{"formula": "CoRh2W(010) surface", "sg": "Ama2", "case": "9.2 Å film", "xc": "optB88-vdW", "remark": "doubtful", "total magnetic moment per atom [μ_B/atom]": 0.1}
{"formula": "FePt4Pd", "case": "(101) film, about 11 Å thick, with Au for the outermost Pt", "xc": "PBEsol", "total magnetic moment per atom [μ_B/atom]": 0.6}